Crystal & Symmetry & Theory & Remark & Result \\
\hline
CaFe2O4-type NaTi2O4 & - & hybrid DFT (HSE06) & doubtful: the k-points may have missed a band edge, or a crossing of bands & calculated energy gap 0.00 eV \\
tetragonal Mn2Ti2CSi2 & I4/mmm & PBEsol+SOC & - & net magnetic moment μ 0.27 Bohr magnetons per atom \\